At the r2SCAN+rVV10 level, a substrate-free alpha-Al2O3 film (R-3c corundum) with (11-20) orientation and 6 layers of cations (Miller indices refer to a 4.8 × 4.8 × 13.0 Å cell, 1 O per 36 Å² cell on each surface replaced by 2 Cl each) (remark: not checked against measurements) shows a longitudinal surface stress along the 5.12 Å edge of the surface cell (negative if compressive) of -1.34 N/m, a tension-positive surface stress at right angles to the cell's 5.12 Å side of 0.61 N/m and a magnitude of the surface shear stress along the 5.12 Å cell edge of 1.86 N/m.